Simulation summary

[r2SCAN+rVV10] Mo(CO)₆ adsorbed on unsupported graphene, adsorbed as the whole molecule, 0.77 per square nanometre: Bader charge on the adsorbate (net, positive for electron loss) = -0.02 e, ΔΦ_ads = 0.02 eV